{"formula": "SrNiRh", "sg": "Imma", "xc": "r2SCAN meta-GGA", "heat of formation [eV per atom]": -0.14}
{"formula": "Ho3InN", "sg": "Pm-3m", "xc": "r2SCAN meta-GGA", "heat of formation [eV per atom]": -1.21}
{"formula": "Ti5Te4", "sg": "#87", "case": "spin-unpolarized", "xc": "r²SCAN+rVV10", "heat of formation [eV per atom]": -0.79}
{"formula": "SnBi4Po7", "sg": "#164", "xc": "optB86b-vdW", "heat of formation [eV per atom]": -0.14}
{"formula": "Sc5Se3", "sg": "Pnma", "xc": "r2SCAN meta-GGA", "heat of formation [eV per atom]": -1.24}
{"formula": "NaMn3Cl8", "sg": "#12", "xc": "r²SCAN+rVV10", "heat of formation [eV per atom]": -1.64}
{"formula": "Sc3AlC4", "sg": "#71", "xc": "DFT (PBEsol)", "heat of formation [eV per atom]": -0.52}
{"formula": "HfTi4Bi4", "sg": "#87", "xc": "DFT (PBEsol)", "heat of formation [eV per atom]": -0.21}